Simulation summary

When Ta₆MnIn (Pm3̄) is calculated with r2SCAN meta-GGA, the volume-normalised absorption cross-section of a small spherical particle in water over 400–700 nm is 14 μm²/μm³ and the volume-normalised absorption cross-section of a small spherical particle in water over 700–1350 nm is 3.3 μm²/μm³.

We ran r2SCAN meta-GGA on Ni₂Al (Pnma) and found that its volume-normalised absorption cross-section of a small spherical particle in water over 400–700 nm is 23 μm²/μm³ and its volume-normalised absorption cross-section of a small spherical particle in water over 700–1350 nm is 4.3 μm²/μm³.

When BaPt₂As₂ (P2₁/m) is calculated with r2SCAN meta-GGA, the volume-normalised absorption cross-section of a small spherical particle in water over 400–700 nm is 21 μm²/μm³ and the volume-normalised absorption cross-section of a small spherical particle in water over 700–1350 nm is 7.7 μm²/μm³.

We ran r2SCAN meta-GGA on Ba₂Sr₃Zn₂ (Cmmm) and found that its volume-normalised absorption cross-section of a small spherical particle in water over 400–700 nm is 46 μm²/μm³ and its volume-normalised absorption cross-section of a small spherical particle in water over 700–1350 nm is 8.0 μm²/μm³.

When Mg₃RhSn (Cmcm) is calculated with r2SCAN meta-GGA, the volume-normalised absorption cross-section of a small spherical particle in water over 400–700 nm is 15 μm²/μm³ and the volume-normalised absorption cross-section of a small spherical particle in water over 700–1350 nm is 6.6 μm²/μm³.

When Sr₂Pd₄Sb₃P (P4̄m2) is calculated with r2SCAN meta-GGA, the volume-normalised absorption cross-section of a small spherical particle in water over 400–700 nm is 32 μm²/μm³ and the volume-normalised absorption cross-section of a small spherical particle in water over 700–1350 nm is 5.6 μm²/μm³.

When BaAu₃In (Cmcm) is calculated with r2SCAN meta-GGA, the volume-normalised absorption cross-section of a small spherical particle in water over 400–700 nm is 28 μm²/μm³ and the volume-normalised absorption cross-section of a small spherical particle in water over 700–1350 nm is 4.9 μm²/μm³.

We ran r2SCAN meta-GGA on Y₃Rh₂In₃ (P6̄2m) and found that its volume-normalised absorption cross-section of a small spherical particle in water over 400–700 nm is 20 μm²/μm³ and its volume-normalised absorption cross-section of a small spherical particle in water over 700–1350 nm is 4.9 μm²/μm³.

We ran r2SCAN meta-GGA on MnRhSi (P-62m) and found that its volume-normalised absorption cross-section of a small spherical particle in water over 400–700 nm is 13 μm²/μm³ and its volume-normalised absorption cross-section of a small spherical particle in water over 700–1350 nm is 4.9 μm²/μm³.

When Ba₃Pt₇Ag₂ (R3̄m) is calculated with r2SCAN meta-GGA, the volume-normalised absorption cross-section of a small spherical particle in water over 400–700 nm is 16 μm²/μm³ and the volume-normalised absorption cross-section of a small spherical particle in water over 700–1350 nm is 3.6 μm²/μm³.

When Zr6NiZn2 (P-62m) is calculated with r2SCAN meta-GGA, the volume-normalised absorption cross-section of a small spherical particle in water over 400–700 nm is 15 μm²/μm³ and the volume-normalised absorption cross-section of a small spherical particle in water over 700–1350 nm is 5.4 μm²/μm³.

When RbLi₄Cu₃F₁₂ (Im3̄) is calculated with r2SCAN meta-GGA, the volume-normalised absorption cross-section of a small spherical particle in water over 400–700 nm is 1.9 μm²/μm³ and the volume-normalised absorption cross-section of a small spherical particle in water over 700–1350 nm is 0.39 μm²/μm³.